1. hexagonal InN (P63mc) in which O substitutes for 2.78% of the N (dopant concentration 8.9×10²⁰ cm⁻³), without spin-orbit coupling, periodic arrangement of neutral dopant atoms, undoped bulk r2SCAN cell dimensions: DFT (r2SCAN) (remark: not checked against measurements) Fermi velocity relative to that of the undoped band, corrected for supercell zone folding 0.99, unfolded spectral weight at the Fermi wave vector kF 97 %, proportion of the band's wavefunction weight on O sites at E = EF 1.6 %, pre-doping band weight on the replaced atom at EF 1.7 %